Calculated properties

BaPd2SnSb (barium palladium tin antimonide) in P21/m, (010)-oriented surface, film 9.3 angstroms in thickness by r2SCAN+SOC (remark: doubtful) => mean density of states in a window of roughly ±0.2 eV centred on E_F 0.642 states/eV per atom
Cu2HgO4 (copper mercury oxide) in I41/amd, neutral Hg-on-Cu antisite defect, periodic cell with 28 atoms by PBEsol (remark: doubtful: the moment doesn't fit the electron count, so bands are partly filled on this k-mesh) => net spin magnetic moment per cell 0.887 Bohr magnetons, largest local spin magnetic moment μ_spin 0.189 Bohr magnetons
Ba2VO4 (barium vanadium oxide) in I4/mmm by sX-LDA => net magnetization 0.14 μB per atom
RbAg2PS2Se2 in C2, substitutional Hg impurity at the Ag site, 1-in-8 replacement by MACE-MPA-0 (machine-learned potential) => ΔE_sub 0.17 eV
carlfriesite (CaTe3O8), substitutional Se impurity at the O site (site 2 of 4), 1-in-16 replacement by HSE06 (remark: doubtful: two programs disagree under PBEsol) => cell length a 13.65 Å, cell parameter along the b axis 5.928 Å, c-axis length 10.24 Å, avg. dopant–NN distance 2.474 Å, per-atom volume change ΔV/V_0 12.46 %
ordered GaAs0.875Sb0.125 in Pm, neutral As-on-Ga antisite defect (site 4 of 8), periodic cell with 32 atoms by HSE06 => calculated largest gap near E_F 0.515 eV, calculated gap between the highest occupied and lowest unoccupied levels 0.515 eV
intermetallic TaRhCuGa in F-43m, neutral Ga monovacancy, relative to the pure elements, supercell of 32 atoms by PBEsol => defect formation enthalpy ΔH_f 2.13 eV
Ge2As2Te5 in P-3m1, Sb substituting for As, 1 in 8 by rev-vdW-DF2 => ΔE_sub -0.21 eV
Ni3GeSi2, thin (001)-oriented layer, film thickness ca. 8 Å, Miller indices {101} in the underlying tetragonal lattice, Pt substitution at the outermost Ni positions by optB88-vdW => mean density of states in a window of roughly ±0.2 eV centred on E_F 0.486 states/eV per atom
Cd2OS in I-42d by MACE-MPA-0 (machine-learned potential) => volume per atom 21.0 A^3/atom
neptunium dioxide (NpO2) in Fm-3m, (110)-oriented surface, film 9.4 angstroms in thickness by HSE06 => ionization potential (IP) 4.28 eV
intermetallic Ru2Co3 in C2/m, (100)-oriented surface, film 10.9 angstroms in thickness by r²SCAN => net magnetization 1.60 μB per atom
Ti3Si (titanium silicide) in Cmcm by r²SCAN (remark: doubtful: the cell's symmetry or starting geometry may have kept it from a lower structure) => cell length a 5.760 Å, cell parameter along the b axis 9.543 Å, c-axis length 4.496 Å
nickel monosilicide (NiSi) in Pmmn, substitutional Au impurity at the Si site, 1-in-16 replacement by LDA (remark: doubtful: it includes the strain energy of another functional's geometry) => ΔE_sub 1.46 eV
intermetallic TaAu2Cu, thin (110)-oriented layer, film thickness ~8 Å by PBEsol => workfunction 4.71 eV
LuH2O2Cl in Pnma, N substituting for O (site 1 of 2), 1 in 16 by PBEsol => net spin magnetic moment per cell 1 Bohr magnetons
Ni2SnSb (nickel tin antimonide) in Pmmn by PBEsol+DMFT => largest lasting magnetic moment of any d shell in the paramagnetic regime 0.065 Bohr magnetons, maximum short-time (τ = 0) d-shell moment 0.965 Bohr magnetons
Sb4SiSe4S4 in Imm2 by MACE-MPA-0 (machine-learned potential) (remark: doubtful: it relaxed to a cell whose proportions differ from the given one's by over 8%) => formation energy -0.28 eV/atom
GaAlS3 (gallium aluminum sulfide) in Cmc21, neutral Al monovacancy, periodic cell with 30 atoms by v2-sregTM (remark: doubtful: the moment doesn't fit the electron count, so bands are partly filled on this k-mesh) => calculated largest gap near E_F 2.387 eV, calculated gap between the highest occupied and lowest unoccupied levels 0.000 eV
ZrTi2Sn2Se10 (zirconium titanium tin selenide) in C2/m, nanosheet, 2 layers thick by LDA (remark: doubtful: the gap is so narrow that the bands may be crossed or inverted) => calculated min. direct gap 0.231 eV
ordered Cu2ZnSi0.5Ge0.5Se3Te in Pm by PBEsol => formation energy -0.28 eV/atom
Ge7C in Pmm2, P substituting for Ge (site 2 of 5), 14.3% P by TASK => mean density of states in a window of roughly ±0.4 eV centred on E_F 0.171 states/eV per atom
intermetallic HfPdNiAl in P-6m2, neutral Al-on-Pd antisite defect, relative to the pure elements, supercell of 32 atoms by PET-OMat-S (machine-learned potential) => defect formation enthalpy ΔH_f 0.91 eV
intermetallic Mg4Pt2PdAg in R-3m, neutral Pd-on-Mg antisite defect (14-fold site), periodic cell with 32 atoms by HSEsol => mean density of states in a window of roughly ±0.4 eV centred on E_F 0.266 states/eV per atom
FeCoNi3 in Cm by r²SCAN => net magnetization 1.38 μB per atom
PuOs2Si2 (plutonium osmium silicide) in I4/mmm, (100)-oriented surface, film 4.1 angstroms in thickness by LDA => workfunction 4.62 eV
Eu2PBr in R-3m, (10-10)-oriented surface, film 3.6 angstroms in thickness by HSE06 => calculated electronic band gap 0.00 eV
SrRuZnP in P4/nmm, neutral Ru vacancy, 32-atom cell, from the pure elements by r2SCAN+rVV10 => defect formation enthalpy ΔH_f 1.98 eV
RhCu2 in P-3m1, Fe substituting for Rh, 1 in 9 by HSE06 => mean density of states in a window of roughly ±0.4 eV centred on E_F 0.414 states/eV per atom, largest local spin magnetic moment μ_spin 3.468 Bohr magnetons
intermetallic AgCuIn2Bi2 in F222, (110)-oriented surface, film 7.2 angstroms in thickness by BEEF-vdW => workfunction 4.31 eV
intermetallic Co2NiGa3 in P4/mmm by r²SCAN => mean density of states in a window of roughly ±0.4 eV centred on E_F 0.500 states/eV per atom
Hf4GeC2Bi in P-6m2, substitutional Si impurity at the Ge site, 1-in-4 replacement by r2SCAN+D3(BJ)-ATM+SOC => mean density of states in a window of roughly ±0.4 eV centred on E_F 0.409 states/eV per atom